Simulation summary

r2SCAN gives ScFe3Rh4 (space group No. 123) an unscreened Drude plasma energy of 3.80 eV, a minimum unscreened ħω_p over polarizations of 3.30 eV, a solar absorptivity of the opaque material of 42 %, a visible light transmission (VLT) through a 10 nm film of 13 %, a hyperbolic window width of 0.00 eV and a mean ε2 over 800–2500 nm (interband only, no Drude term) of 27.

r2SCAN gives ThCr2Si2-type SrPd2Sb2 an unscreened Drude plasma energy of 5.15 eV, a minimum unscreened ħω_p over polarizations of 4.60 eV, an energy of the lowest plasmon mode of 11.81 eV, a −Re(ε)/Im(ε) at a wavelength of 633 nm of 0.05, a solar absorptivity of the opaque material of 48 % and a visible light transmission (VLT) through a 10 nm film of 41 %.

r2SCAN+rVV10 predicts that Na2SnBr5 (space group Cmcm) has an unscreened Drude plasma energy of 1.53 eV, a minimum unscreened ħω_p over polarizations of 0.34 eV, an energy of the lowest plasmon mode of 1.21 eV, an interband absorption onset energy of 3.09 eV, a width of the transparency window above the plasmon of 1.88 eV and a solar absorptivity of the opaque material of 85 %.

r2SCAN gives Sr2Pd6P (space group No. 12) an unscreened Drude plasma energy of 3.68 eV, a minimum unscreened ħω_p over polarizations of 3.13 eV, a −Re(ε)/Im(ε) at a wavelength of 633 nm of 0.06, a solar absorptivity of the opaque material of 46 %, a visible light transmission (VLT) through a 10 nm film of 35 % and a hyperbolic window width of 0.00 eV.

r2SCAN gives RhInSb (space group F-43m) an unscreened Drude plasma energy of 5.79 eV, an energy of the lowest plasmon mode of 14.09 eV, a solar absorptivity of the opaque material of 42 %, a visible light transmission (VLT) through a 10 nm film of 25 % and a mean ε2 over 800–2500 nm (interband only, no Drude term) of 17.

r2SCAN gives Ca2Rh3Ga5 (space group Ibam) an unscreened Drude plasma energy of 2.59 eV, a minimum unscreened ħω_p over polarizations of 2.39 eV, an energy of the lowest plasmon mode of 14.09 eV, a −Re(ε)/Im(ε) at a wavelength of 633 nm of 0.21, a solar absorptivity of the opaque material of 44 % and a visible light transmission (VLT) through a 10 nm film of 30 %.

r2SCAN predicts that LaPd2Zn3 (space group No. 191) has an unscreened Drude plasma energy of 5.57 eV, a minimum unscreened ħω_p over polarizations of 4.35 eV, a −Re(ε)/Im(ε) at a wavelength of 633 nm of 1.1, a solar absorptivity of the opaque material of 33 %, a visible light transmission (VLT) through a 10 nm film of 47 % and a mean ε2 over 800–2500 nm (interband only, no Drude term) of 31.

r2SCAN gives Mg3RhCu2In3 (space group No. 189) an unscreened Drude plasma energy of 5.20 eV, a minimum unscreened ħω_p over polarizations of 4.55 eV, an energy of the lowest plasmon mode of 12.37 eV, a −Re(ε)/Im(ε) at a wavelength of 633 nm of 0.84, a solar absorptivity of the opaque material of 27 % and a visible light transmission (VLT) through a 10 nm film of 23 %.

r2SCAN+rVV10 predicts that La4As3Te (space group Pmmm) has an unscreened Drude plasma energy of 3.13 eV, a minimum unscreened ħω_p over polarizations of 2.95 eV, an energy of the lowest plasmon mode of 0.99 eV, a width of the transparency window above the plasmon of 0.35 eV, a solar absorptivity of the opaque material of 67 % and a visible light transmission (VLT) through a 10 nm film of 48 %.

r2SCAN predicts that Pd4Au3In (space group No. 139) has an unscreened Drude plasma energy of 4.51 eV, a minimum unscreened ħω_p over polarizations of 4.39 eV, a −Re(ε)/Im(ε) at a wavelength of 633 nm of 0.47, a solar absorptivity of the opaque material of 34 %, a visible light transmission (VLT) through a 10 nm film of 28 % and a hyperbolic window width of 0.00 eV.

r2SCAN+rVV10 gives TeSe (space group No. 225) an unscreened Drude plasma energy of 11.32 eV, an energy of the lowest plasmon mode of 6.06 eV, a −Re(ε)/Im(ε) at a wavelength of 633 nm of 13, a solar absorptivity of the opaque material of 3 %, a visible light transmission (VLT) through a 10 nm film of 25 % and a mean ε2 over 800–2500 nm (interband only, no Drude term) of 20.

r2SCAN gives LaMgRu2Ge2 (space group No. 99) an unscreened Drude plasma energy of 2.87 eV, a minimum unscreened ħω_p over polarizations of 2.50 eV, an energy of the lowest plasmon mode of 0.63 eV, a width of the transparency window above the plasmon of 0.12 eV, a solar absorptivity of the opaque material of 52 % and a visible light transmission (VLT) through a 10 nm film of 22 %.

r2SCAN gives SrCuAu2 (space group No. 166) an unscreened Drude plasma energy of 4.90 eV, a minimum unscreened ħω_p over polarizations of 2.79 eV, an energy of the lowest plasmon mode of 7.29 eV, a −Re(ε)/Im(ε) at a wavelength of 633 nm of 1.0, a solar absorptivity of the opaque material of 38 % and a visible light transmission (VLT) through a 10 nm film of 44 %.

r2SCAN predicts that BaIrAl2 (space group No. 160) has an unscreened Drude plasma energy of 4.14 eV, a minimum unscreened ħω_p over polarizations of 1.80 eV, an energy of the lowest plasmon mode of 11.28 eV, a −Re(ε)/Im(ε) at a wavelength of 633 nm of 0.80, a solar absorptivity of the opaque material of 43 % and a visible light transmission (VLT) through a 10 nm film of 47 %.

r2SCAN predicts that La2Al3Si (space group No. 25) has an unscreened Drude plasma energy of 3.15 eV, a minimum unscreened ħω_p over polarizations of 2.76 eV, an energy of the lowest plasmon mode of 13.13 eV, a −Re(ε)/Im(ε) at a wavelength of 633 nm of 0.06, a solar absorptivity of the opaque material of 48 % and a visible light transmission (VLT) through a 10 nm film of 30 %.

r2SCAN gives Pt9CuGa2 (space group No. 123) an unscreened Drude plasma energy of 4.86 eV, a minimum unscreened ħω_p over polarizations of 4.29 eV, an energy of the lowest plasmon mode of 21.44 eV, a solar absorptivity of the opaque material of 35 %, a visible light transmission (VLT) through a 10 nm film of 13 % and a hyperbolic window width of 0.00 eV.

r2SCAN gives MgZrPt2 (space group Fm-3m) an unscreened Drude plasma energy of 6.60 eV, an energy of the lowest plasmon mode of 12.21 eV, a −Re(ε)/Im(ε) at a wavelength of 633 nm of 0.64, a solar absorptivity of the opaque material of 34 %, a visible light transmission (VLT) through a 10 nm film of 50 % and a mean ε2 over 800–2500 nm (interband only, no Drude term) of 25.

r2SCAN gives Y2RuGa3 (space group P63/mmc) an unscreened Drude plasma energy of 2.39 eV, a minimum unscreened ħω_p over polarizations of 2.07 eV, an energy of the lowest plasmon mode of 14.64 eV, a solar absorptivity of the opaque material of 46 %, a visible light transmission (VLT) through a 10 nm film of 24 % and a hyperbolic window width of 0.00 eV.

r2SCAN+rVV10 gives Ba2PdAs2 (space group No. 12) an unscreened Drude plasma energy of 2.00 eV, a minimum unscreened ħω_p over polarizations of 0.92 eV, an energy of the lowest plasmon mode of 10.76 eV, a solar absorptivity of the opaque material of 62 %, a visible light transmission (VLT) through a 10 nm film of 42 % and a hyperbolic window width of 0.44 eV.

r2SCAN gives Ca2Zn2In (space group No. 71) an unscreened Drude plasma energy of 4.65 eV, a minimum unscreened ħω_p over polarizations of 4.33 eV, an energy of the lowest plasmon mode of 10.89 eV, a −Re(ε)/Im(ε) at a wavelength of 633 nm of 1.1, a solar absorptivity of the opaque material of 35 % and a visible light transmission (VLT) through a 10 nm film of 34 %.

r2SCAN predicts that RhIrO4 (space group No. 65) has an unscreened Drude plasma energy of 2.82 eV, a minimum unscreened ħω_p over polarizations of 2.67 eV, an energy of the lowest plasmon mode of 10.49 eV, a solar absorptivity of the opaque material of 64 %, a visible light transmission (VLT) through a 10 nm film of 66 % and a hyperbolic window width of 0.00 eV.

r2SCAN predicts that ZnGa2Al4 (space group No. 166) has an unscreened Drude plasma energy of 10.78 eV, an energy of the lowest plasmon mode of 14.89 eV, a −Re(ε)/Im(ε) at a wavelength of 633 nm of 2.2, a solar absorptivity of the opaque material of 9 %, a visible light transmission (VLT) through a 10 nm film of 8 % and a hyperbolic window width of 0.00 eV.

r2SCAN predicts that LiNiH3 (space group Pm-3m) has an unscreened Drude plasma energy of 6.27 eV, an energy of the lowest plasmon mode of 4.05 eV, a width of the transparency window above the plasmon of 0.88 eV, a −Re(ε)/Im(ε) at a wavelength of 633 nm of 0.87, a solar absorptivity of the opaque material of 27 % and a visible light transmission (VLT) through a 10 nm film of 40 %.

r2SCAN gives TaPdAl (space group I4mm) an unscreened Drude plasma energy of 4.13 eV, a minimum unscreened ħω_p over polarizations of 3.72 eV, an energy of the lowest plasmon mode of 17.86 eV, an interband absorption onset energy of 0.44 eV, a solar absorptivity of the opaque material of 45 % and a visible light transmission (VLT) through a 10 nm film of 21 %.